Calculated properties

monoclinic Ti₄Mo₃(100) surface (#12), 9.5 Å slab by r2SCAN+SOC (remark: doubtful: it includes the strain energy of another functional's geometry) -> surface energy 2.64 J/m2
tetragonal Cs₂TlCl₅(100) surface (#107), 19.3 Å slab by r2SCAN meta-GGA -> electron affinity χ 4.86 eV
monoclinic YPt₃P (#6) by MS-B86bl -> electronic DOS in a window of about ±0.4 eV centered on the Fermi energy 0.456 states/eV per atom
orthorhombic HfZr₅N₃ (#65), neutral Hf monovacancy, 36 atoms per supercell, pure elements as reference by DFT (PBEsol) -> defect formation enthalpy ΔHf 4.21 eV
rhombohedral Ti₂CAs(112̄0) surface (#166), 9.5 Å slab by BEEF-vdW -> electronic DOS in a window of about ±0.2 eV centered on the Fermi energy 0.524 states/eV per atom
cubic SnTe₂(110) surface (#205), 5.3 Å slab by r2SCAN meta-GGA -> electron affinity χ 3.87 eV
monoclinic Au₄In₂Sb (#11), neutral Au monovacancy (10-fold site), 28 atoms per supercell by r2SCAN meta-GGA -> mean radial displacement of the defect's first coordination shell (positive outward) -0.071 Å, maximum host-atom displacement 0.234 Å
monoclinic Sr₂GaSbP(010) surface (#11), 8.8 Å slab by DFT (PBEsol) -> computed electronic band gap 0.62 eV
orthorhombic Mg₄La₂PdPt (#38) by r2SCAN meta-GGA -> polycrystalline transverse sound velocity 2.154 km s⁻¹, Debye characteristic temperature from elastic data 249.7 K
orthorhombic CaGe₂O₅ (#55), substitutional vanadium impurity at the Ge site (6-fold site), site fraction 1/8 by r2SCAN meta-GGA -> a-axis lattice constant 7.339 Å, b-axis length 8.282 Å, cell parameter along the c axis 5.752 Å, average nearest-neighbor distance at the 6-coordinate dopant site 1.930 Å, ΔV_atom/V_atom 0.706 %
orthorhombic La₅In₃O (#69), substitutional Ge impurity at the In site (9-fold site), site fraction 1/12 by r2SCAN meta-GGA -> substitution energy -0.59 eV
rhombohedral KSnF₃(101̄1) surface (#148), 5.3 Å slab by SevenNet-0 (machine-learned potential) -> surface energy 0.31 J/m2